| compound | system | theory | entropy change from the isolated reactants at 298 K and 1 bar [J/(mol K)] | bond length d_Ir–O of the additional bond between the two reacting species [Å] | Mayer bond order of the additional Ir–O bond between the two reactants | Hirshfeld charge of the first reactant fragment [e] | sum of atomic spin populations over the first reactant |
|---|---|---|---|---|---|---|---|
| reactant complex of the gas-phase abstraction Ir(cod)Cp + OH → Ir(cyclo[CH2CH2CHCHCH2CHCHCH])Cp + H2O | doublet; cod: 1,5-cyclooctadiene | ωB97X-D3(BJ) | -137.6 | 2.22 | 0.69 | 0.33 | 0.77 |